Simulation summary

crystal	symmetry	system	theory	nearest-neighbour B–Zn distance, charge state +1 [angstrom]	displacement of B from the lattice site in charge state +1 [angstrom]	nearest-neighbour B–Zn distance, charge state 0 [angstrom]	displacement of B from the lattice site in charge state 0 [angstrom]	nearest-neighbour B–Zn distance, charge state -1 [angstrom]	displacement of B from the lattice site in charge state -1 [angstrom]
zinc-blende ZnSe	F-43m, No. 216	B_Se	DD-RSH-CAM	2.09	0.71	2.09	0.46	2.10	0.10